| formula | symmetry | system | method | result |
|---|---|---|---|---|
| fluorite-type PtIn₂ | - | lithium at the indium position, site fraction 1/16 | r²SCAN | lattice constant a 6.389 Å; average distance from the dopant site to its 4 nearest neighbors 2.813 Å; ΔV/V (per-atom volumes) -0.692 % |
| Cu₉Zn₂Ge | P4/mmm, tetragonal | - | r²SCAN | lattice constant a 3.705 Å; unit-cell parameter c 10.54 Å |
| CsAu₂P | Cmcm, orthorhombic | - | HSE06 | lattice constant a 4.585 Å; b-axis length 14.78 Å; unit-cell parameter c 7.648 Å; ρ 7.147 g/cm³; average nearest-neighbour interatomic distance 2.700 Å; average bond length from P to its 4 closest atoms 2.361 Å |
| In₅Ga₂P₂As₅ | Cm, monoclinic | lead at the indium position (site 1 of 5), site fraction 1/20 | r²SCAN | lattice constant a 7.292 Å; b-axis length 4.207 Å; unit-cell parameter c 24.15 Å; average distance from the dopant site to its 4 nearest neighbors 2.697 Å; ΔV/V (per-atom volumes) 0.947 % |